DFT results

- Sc2NbNi9 (P4/mmm), (113) surface, slab: large: RPBE RPBE adsorption energy of H -0.782 eV
- Pt3OsSi4 (Pm, no. 6), (011)-oriented surface: RPBE RPBE adsorption energy of H -0.741 eV, CO adsorption energy (RPBE) -1.32 eV, RPBE adsorption energy of H relative to that of CO 0.58 eV
- Mn2ErGe2 (I4/mmm, no. 139), (001)-oriented surface, slab: large: RPBE RPBE adsorption energy of H -0.258 eV
- pyrite-type RuO2, (111)-oriented surface: RPBE RPBE adsorption energy of H -0.80 eV, CO adsorption energy (RPBE) -1.002 eV, RPBE adsorption energy of H relative to that of CO 0.20 eV
- PdPt2Si (Pnma, no. 62), (011)-oriented surface: RPBE RPBE adsorption energy of H -0.28 eV, OH adsorption energy (RPBE) -0.30 eV, RPBE adsorption energy of H relative to that of OH 0.03 eV
- Cu3Au-type AuAg3, (111)-oriented surface: RPBE RPBE adsorption energy of H 0.344 eV, CO adsorption energy (RPBE) -0.02 eV, RPBE adsorption energy of H relative to that of CO 0.36 eV
- NiPt3Si4 (P21/m), (012) surface: RPBE RPBE adsorption energy of H -0.638 eV, CO adsorption energy (RPBE) -0.53 eV, RPBE adsorption energy of H relative to that of CO -0.11 eV
- GaBaGe (P63/mmc, no. 194), (10-14)-oriented surface: RPBE RPBE adsorption energy of H -0.13 eV, OH adsorption energy (RPBE) -0.94 eV, RPBE adsorption energy of H relative to that of OH 0.82 eV
- spinel In2MgS4, (311)-oriented surface: RPBE RPBE adsorption energy of H -0.79 eV
- Cu9SrSi2 (I41/amd, no. 141), (210)-oriented surface: RPBE RPBE adsorption energy of H -0.41 eV
- Mg17Ba2 (R-3m, no. 166), (10-11)-oriented surface: RPBE RPBE adsorption energy of H -0.21 eV, RPBE adsorption energy of S -2.27 eV, hydrogen adsorption energy minus sulfur adsorption energy calculated with the RPBE functional 2.05 eV
- CdAg2GeTe2S2 (C2, no. 5), (100)-oriented surface: RPBE (remark: relaxed again to a volume 10% larger than its try's) RPBE adsorption energy of H 0.89 eV
- Bi2PtZr6 (P-62m, no. 189): RPBE RPBE adsorption energy of H -1.12 eV
- KWBr6 (Cm), (010) surface: RPBE (remark: relaxed again to an a axis 16% longer than its try's) RPBE adsorption energy of H 0.70 eV, RPBE adsorption energy of S 2.07 eV, hydrogen adsorption energy minus sulfur adsorption energy calculated with the RPBE functional -1.36 eV
- PbLaO (P4/nmm), (102) surface: RPBE RPBE adsorption energy of H -0.12 eV
- Nb5Ga (Cmmm), (010) surface: RPBE RPBE adsorption energy of H -0.73 eV, RPBE adsorption energy of N -2.15 eV, hydrogen adsorption energy minus nitrogen adsorption energy calculated with the RPBE functional 1.423 eV
- Al3Cu2Sr (Cmcm, no. 63): RPBE (remark: −0.19 eV on another face) RPBE adsorption energy of H -0.62 eV
- Sn3AgPd5 (P63/mcm, no. 193), (10-10)-oriented surface: RPBE RPBE adsorption energy of H -0.08 eV
- BeMgTe2 (I-42d, no. 122), (102)-oriented surface: RPBE RPBE adsorption energy of H 1.17 eV
- Zr10Ga3Bi3 (P-62m), (10-10) surface, slab: large: RPBE RPBE adsorption energy of H -0.84 eV
- Pt4Ni3Ta (I4/mmm, no. 139), (114)-oriented surface: RPBE RPBE adsorption energy of H -0.36 eV, RPBE adsorption energy of S -1.70 eV, hydrogen adsorption energy minus sulfur adsorption energy calculated with the RPBE functional 1.35 eV
- TiNa4O4 (P-1, no. 2), (011)-oriented surface: RPBE (remark: relaxed again to a volume 10% larger than its try's) RPBE adsorption energy of H 0.73 eV, H2O adsorption energy (RPBE) -0.92 eV, RPBE adsorption energy of H relative to that of H2O 1.65 eV
- Pd2TmLi2 (I4/mmm, no. 139), (001)-oriented surface: RPBE RPBE adsorption energy of H -0.08 eV, RPBE adsorption energy of S -2.11 eV, hydrogen adsorption energy minus sulfur adsorption energy calculated with the RPBE functional 2.03 eV
- Heusler InTiCu2, (110)-oriented surface, slab: large: RPBE RPBE adsorption energy of H -0.49 eV, OH adsorption energy (RPBE) -1.178 eV, RPBE adsorption energy of H relative to that of OH 0.69 eV